DFT results

r2SCAN+U gives MoAl3O6 [R3, No. 146] a density ρ of 4.82 g cm⁻³ and an energy above the convex hull of competing phases of 72 meV/atom.

DFT (r2SCAN) gives Al2CoTh [Cmcm, No. 63] a density ρ of 7.75 g cm⁻³, an energy above the convex hull of competing phases of 32 meV/atom, a cohesion energy of 4.91 eV atom⁻¹ and a total density of states (TDOS) at EF of 0.75 per eV per atom.